We ran DFT-LDA on Au2CuAgIn8 [I4/mmm, no. 139] (remark: doubtful: it includes the strain energy of another functional's geometry) and found that its energy of mixing ΔE_mix (reference states: AuCuIn4 and AuAgIn4, both in space group P4/mmm) is 0.447 meV/atom.